{"compound": "Co(0001) (clean surface)", "system": "ordered monolayer of the phosphonic acid C6H6F9O3P (R-PO(OH)2 → RPO3H* + ½ H2, R = 1H,1H,2H,2H-perfluorohexyl), molecules packed at 3.81 per nm², 2 to a cell", "method": "optB88-vdW on rev-vdW-DF2 geometries", "remark": "not checked against measurements; uncertain by about 0.2 μB", "adsorption-induced change in the spin magnetic moment of the ferromagnetic slab [μB per molecule]": -0.1}
{"compound": "Ni(111) (clean surface)", "system": "ordered monolayer of the phosphonic acid C12H24F3O3P (R-PO(OH)2 → RPO3H* + ½ H2, R = 12,12,12-trifluorododecyl), molecules packed at 4.81 per nm², 1 to a cell", "method": "optB88-vdW on rev-vdW-DF2 geometries", "remark": "not checked against measurements; uncertain by about 0.2 μB", "adsorption-induced change in the spin magnetic moment of the ferromagnetic slab [μB per molecule]": 0.2}